First-principles data

Within LDA, an ultrathin sheet of rhombohedral WTe₂ (tungsten(IV) telluride) (space group R3m, rhombohedral) (2 layers) (remark: doubtful) is found to have an electron affinity of 3.89 eV.
A sheet of PtPdSe2S2 (space group Pc) (1 layer) was studied in rev-vdW-DF2 (remark: doubtful), where its electron affinity equals 4.52 eV.
Within PBEsol, the (010) surface of Nb2WMo (space group Cmmm) (9.1 Å film) is found to have a surface energy of 2.82 J/m2.
Within PET-MAD-S 1.6+D3(BJ) (machine-learned potential), monoclinic Mo₄S₅TeSe₂ (space group Pm, monoclinic) is found to have a shear modulus (Hill average) of 32.69 GPa, a Young's modulus (Hill average) of 79.37 GPa, a highest zone-centre vibration of the computed cell of 426.3 cm⁻¹, an energy of mixing from Mo4S5Se3 and Mo4S5Te3 in the Pm structure of -0.730 meV/atom and a Poisson's ratio (Hill average) of 0.214.
The (11-20) surface of LiCuPb (space group P63/mmc) (4.7 Å film) was studied in PBE, where its surface energy equals 0.60 J/m2.
The (110) surface of FeAl (space group Pm-3m) (10.2 Å film) was studied in PBEsol (remark: doubtful: it includes the strain energy of another functional's geometry), where its surface energy equals 2.30 J/m2.
A neutral Hf vacancy (site 2 of 2) in Hf3ZrO8 (space group Pmm2) (24-atom cell, from the pure elements) was studied in PBE (remark: doubtful: it includes the strain energy of another functional's geometry), where its defect formation energy equals 15.96 eV.
Within HSE06@PBE, the hexagonal ZrSiC₂ (11-20) surface (space group P6₃mc, hexagonal) (8.2 Å film) is found to have an electron affinity of 2.36 eV.
Ga substituting for Zn (site 1 of 2) in 4H-ZnS (space group P63mc) (1 in 16) was studied in PBEsol+D3 (remark: doubtful: it includes the strain energy of another functional's geometry), where its substitution energy equals 1.44 eV.
Within LDA, an ultrathin sheet of MoSeTe (remark: doubtful) is found to have an electron affinity of 5.07 eV.
A (010)-oriented surface of monoclinic HfZrO₄ (hafnium zirconate) (space group Pc, monoclinic) (5.0 Å film) was studied in PBEsol, where its electron affinity equals 3.85 eV.
A substitutional N impurity at the S site in trigonal MgSn₂SSe₂ (space group P-3m1, trigonal) (1 in 4) was studied in r²SCAN, where its substitution energy equals 2.42 eV.